Computed values

formula  symmetry  functional  mean on site force constant (Sr) [N/m]  mean on site force constant (Re) [N/m]  mean on site force constant (S) [N/m]
Sr2Re6S11  R-3c  r2SCAN  43  520  164